Computed values

As vacancy in the interfacial region between Al2O3 and the Ga-terminated GaAs(001) substrate, 1.7 Å below interface 1 on the GaAs side, top Al2O3/cation-terminated GaAs(001) interface; r2SCAN meta-GGA (remark: one site in one model; a metastable level in HSE06; the defect moves or rebonds away from this site; the same calculation in HSE06 missed its lab check); thermodynamic charge-state transition energy (-2/-3) from the valence band top of GaAs: 0.49 eV
InGaZnO4 quenched into the amorphous state at 3 K ps⁻¹, O atom (neighbours In at 2.06 Å (which has 5 O), Zn at 2.07 Å (5 O), In at 2.19 Å (6 O), In at 2.55 Å (6 O)), no defects, quench #6; r2SCAN meta-GGA (remark: not checked against measurements; a learned potential made the glass); ΔEB(O 1s, initial state) with respect to the pristine-film O average: -0.42 eV
amorphous oxide of In and Zn in the atomic ratio 1:2, O atom (bonded to 1 In and 3 Zn at 1.96 to 2.20 Å), no defects, quench #4; r2SCAN with semicore states (remark: such values missed their lab check; a learned potential made the glass); ¹⁷O NMR quadrupolar coupling parameter C_Q: -2.34 MHz
intermediate of the proton-transfer (protolysis) reaction Rh(CH2CHCH2)(CO)2 + PH3 → Rh(PH2)(CO)2 + CH3CHCH2 in the gas phase, spin singlet, Rh-C retained and Rh-P formed, other reacting bonds absent; ωB97X-D3(BJ); separation of the hydrogen and carbon atoms between which the reaction forms a bond: 2.50 Å; Mayer bond order of the H–C bond formed in the reaction: 0.04
the reaction HF* → F* + H* on Ru(0001) precovered with 11.8 F per nm², 1.02 nm² cell; harmonic transition-state theory on optB88-vdW//rev-vdW-DF2 (remark: the same calculation in rev-vdW-DF2 missed its lab check on clean surfaces' barriers; an adsorbed state may be short-lived); decadic logarithm of the forward rate coefficient in s⁻¹ at 200 °C: -4.3; decadic logarithm of the forward rate coefficient in s⁻¹ at 300 °C: -1.2; decadic logarithm of the forward rate coefficient in s⁻¹ at 400 °C: 1.0
a-InGaZnO (In:Ga:Zn = 2:1:3), In atom (bonded to 6 O; to 5 O without the defect; 3.64 Å from the defect) at interstitial H (charge -1; as H on metal; nearest metals Zn at 1.7 Å, Zn at 1.9 Å, Zn at 2.5 Å, Zn at 2.8 Å and Zn at 3.1 Å); HSE06 on r2SCAN geometries (remark: such values missed their lab check, which had only other elements; a learned potential made the glass; usually not the lowest form at this charge; includes a lasting rearrangement of the glass); ¹¹⁵In quadrupole coupling C_Q (eQV_zz/h): 243 MHz
the reaction SiH3N(CH3)2* → N(CH3)2* + SiH3* on Si-terminated CoSi2(111) precovered with 2.7 Me-amd per nm², 1.49 nm² cell, Me-amd: N,N'-dimethylacetamidinate; harmonic transition-state theory on rev-vdW-DF2 (remark: this method missed its lab check on clean surfaces' barriers; the layer has a lower arrangement that the search missed; the layer rearranges into a higher form than its reference, and a lower one may exist; only an estimate, as no saddle converged; may be too fast, as any rise to the separated fragments isn't counted); log10 of the probability of reaction per impinging gas molecule at 300 °C, provided the layer does not block it: -13.0
a single Rh adatom on monolayer 1T-ZrS2; transition-state theory on rev-vdW-DF2 with r2SCAN+rVV10's prefactor (remark: the same calculation in r2SCAN+rVV10 missed its lab check on barriers); k_hop per path along the easiest direction (T = 25 °C): 0.00038 s⁻¹; k_hop per path along the easiest direction (T = 100 °C): 0.63 s⁻¹; k_hop per path along the easiest direction (T = 250 °C): 3000 s⁻¹; k_hop per path along the easiest direction (T = 400 °C): 320000 s⁻¹
ferroelectric orthorhombic hafnium(IV) oxide, N(O)–N(O) complex, charge +3, spin 1/2, on the O site with 3 Hf at a mean 2.10 Å and the O site with 4 Hf at a mean 2.18 Å, about C1 symmetry, nucleus: O with 3 Hf at 2.02 to 2.10 Å, 2.87 Å from the atom with the most spin; DD-PBE0 on HSE06 geometries (remark: the electron may be partly the host's own); ¹⁷O isotropic hyperfine coupling constant: -6.54 MHz; anisotropic ¹⁷O hyperfine coupling constant b (A∥ = a + 2b): -2.50 MHz; site spin magnetisation (Voronoi-cell integration): 0.014 electrons
single Pt adatom on a MoTe2 monolayer; transition-state theory on rev-vdW-DF2 with r2SCAN+rVV10's prefactor (remark: the same calculation in r2SCAN+rVV10 missed its lab check on barriers); k_hop per path along the easiest direction (T = 25 °C): 290 s⁻¹; k_hop per path along the easiest direction (T = 100 °C): 32000 s⁻¹; k_hop per path along the easiest direction (T = 250 °C): 6.7e+06 s⁻¹; k_hop per path along the easiest direction (T = 400 °C): 1.3e+08 s⁻¹
Ru(acac)3 adsorbed on Al-terminated RuAl(100) precovered with 22.3 Ru per nm², 1.61 nm² cell, acac: acetylacetonate; rev-vdW-DF2 (remark: this method missed its lab check on clean surfaces; the search may have missed a lower arrangement of the layer); adsorption energy ΔE_ads (exothermic negative): -7.29 eV
a-InGaZnO (In:Ga:Zn = 4:1:1), O atom (bonded to 3 In at 2.04 to 2.22 Å), no defects, quench #7; r2SCAN with semicore states (remark: such values missed their lab check; a learned potential made the glass); ¹⁷O NMR quadrupolar coupling parameter C_Q: 5.06 MHz
MgZnO2 (Pmc2₁) containing 6.6×10²⁰ cm⁻³ Ce dopants on Zn sites (Ce occupancy of 3.12% of the Zn sites), non-SOC calculation, ordered alloy host at its undoped r2SCAN lattice constants, periodic neutral impurity array; LAK on r2SCAN geometries (remark: not checked against measurements); mean energy of the minority-spin Ce f level in the conduction band (above the valence band edge): 5.47 eV; bottom of the minority-spin Ce f level in the conduction band (above the valence band edge): 4.76 eV; top of the minority-spin Ce f level in the conduction band (above the valence band edge): 6.59 eV; filling of the minority-spin Ce f level in the conduction band: 0.0 %; share on Ce of the minority-spin Ce f level in the conduction band: 77 %
ZnS (space group F-43m), Se on S's site at the intrinsic stacking fault on (111), charge 0; r2SCAN meta-GGA; net atomic charge of Se from Bader analysis, site nearest the fault plane: -0.85 e; dNN(Se), site closest to fault plane: 2.426 Å; Bader charge of Se far from the fault: -0.85 e; dNN(Se) far from the fault: 2.423 Å; relaxation volume far from the fault: 5.9 Å3
bare β-Si3N4(10-10), surface Si atom (bonded to 3 N, and to Cl of the adsorbate; 0.3 Å above the adsorbate-free surface's top heavy atom) beside intact adsorbed SiMe3Cl, coverage 0.76 per nm²; PBEsol ΔSCF on r2SCAN+rVV10 geometries (remark: its lab check passed, but had no case like this; at best metastable, as a reacted form is lower); Si 2p3/2 core ionization energy (relative to the vacuum level of the surface with no adsorbate, calibrated using one experimental peak): 108.07 eV; Si 2p3/2 BE shift from the substrate signal: 0.80 eV
amorphous In-Zn oxide (In:Zn = 5:1), O atom (bonded to 3 In and 1 Zn; 3.46 Å from the defect) at interstitial H (charge -1; as a hydroxyl; nearest metals Zn at 2.2 Å, In at 2.3 Å, In at 2.6 Å, In at 2.8 Å and In at 3.4 Å); r2SCAN meta-GGA (remark: such values missed their lab check; a learned potential made the glass; it may ionize in a larger cell; metals trap two of the electrons, and in HSE06 such forms are almost never as stable as charge +1); ¹⁷O NMR quadrupolar coupling parameter C_Q: -1.12 MHz; quadrupole asymmetry parameter η: 0.83
Ta-doped MgZnO2 (Pmc2₁), 6.25% Ta_Zn, 1.3×10²¹ cm⁻³, ordered-alloy crystal, periodically repeated neutral dopant, fixed undoped r2SCAN cell, mirror-only (m) site, no spin–orbit coupling; TASK on r2SCAN geometries (remark: not checked against measurements; another form is close in energy, and other methods may prefer it; dopant states pin the Fermi level, so the carrier count is an estimate); Fermi energy referenced to the CBM (RBA, dopant-free host, same electron density): 0.602 eV; N(EF) of the undoped host with rigid bands filled to the same electron concentration: 1.5e+21 per eV per cm³
amorphous In-Ga-Zn oxide (In:Ga:Zn = 1:3:6), O atom (bonded to 1 Ga and 3 Zn; 3.64 Å from the defect) at an O vacancy holding one H (charge +1; as H on metal; the missing O was bonded to 1 Ga and 3 Zn; nearest metals Ga at 1.8 Å, Zn at 2.0 Å, Zn at 2.3 Å, Zn at 2.8 Å and Ga at 3.4 Å); r2SCAN meta-GGA (remark: not checked against measurements; a learned potential made the glass; without the cell's charged background, about 0.2 eV higher per unit of positive charge; with the core hole its sign may differ); ΔEB(O 1s, initial state) with respect to the pristine-film O average: 0.25 eV; change in the atom's initial-state O 1s binding energy on introducing the defect: 0.18 eV
elemental silicon (space group Fd-3m), Au substituting for Si at the 90° Shockley partial, Burgers vector 1/6⟨112⟩, line along ⟨110⟩, glide plane (111), core structure: glide set, with the single-period reconstruction, one defect per 15.4 Å of line; r2SCAN meta-GGA (remark: this method missed its lab check); defect–dislocation interaction energy at defect charge q = +1, with attraction counted as positive: 1.46 eV; defect–dislocation interaction energy at defect charge q = -1, with attraction counted as positive: 1.60 eV
IrF3/Ir(100); detailed balance with unit sticking on optB88-vdW//rev-vdW-DF2 (remark: the same calculation in rev-vdW-DF2 missed its lab check on binding energies); log10(k_des/s⁻¹) at 200 °C: -28.6; log10(k_des/s⁻¹) at 300 °C: -20.5; log10(k_des/s⁻¹) at 400 °C: -14.8
CH3-containing Si_3≡Si dangling-bond site near the HfO2/Si(001) interface, 0.6 Å inside the Si from interface 1, where its top (001) surface meets HfO2; r2SCAN meta-GGA (remark: one site in one model; shallow levels aren't counted; a lower structure may be missing; its depth differs with its charge); thermodynamically stable charge state across the entire band gap of Si: 0.00 e
tetragonal P42/nmc phase of HfO2 in which lanthanum replaces 6.25% of the cations, filling consecutive cation planes normal to the polar phase's b axis one at a time, and 1.56% of the oxygen atoms are removed for charge balance, variable-cell relaxation to zero stress, Hf30La2O63 supercell; DFT (PBEsol) (remark: the same calculation in r2SCAN+rVV10 missed its lab check; the tetragonal cell is distorted, and is tetragonal only on average); mean static k value at fixed strain: 31.7; ε_min^S (static, smallest principal value): 24.9; intermediate principal clamped static permittivity ε^S: 28.7; maximum principal static dielectric constant, strain-clamped: 41.5
non-crystalline In2O3, In atom (with a share of the trapped electrons; neighbours O at 2.04, 2.07, 2.09 and 2.12 Å; nearest metal In at 3.14 Å; 5.09 Å from the defect) at interstitial H (charge -1; as a hydroxyl; nearest metals In at 2.5 Å, In at 2.7 Å, In at 2.9 Å, In at 2.9 Å and In at 3.1 Å); r2SCAN meta-GGA (remark: such values missed their lab check, which had only other elements; a learned potential made the glass; the structure isn't a minimum in HSE06; it may ionize in a larger cell; metals trap two of the electrons, and in HSE06 such forms are almost never as stable as charge +1; the sign means little, as η is near 1); ¹¹⁵In quadrupole coupling C_Q (eQV_zz/h): -138 MHz; quadrupole asymmetry parameter η: 0.91
free-standing rutile (P42/mnm) TiO2(110) slab with 6 cation layers, p(2×1), clean surfaces, 1 Si on Ti sites per 38 Å², dopants in the top cation layer; one-shot HSE06 on r2SCAN+rVV10 orbitals and geometries (remark: the same calculation in r2SCAN+rVV10 missed its lab check); segregation energy E_seg with respect to the middle of the film (negative values favor segregation): -0.139 eV per Si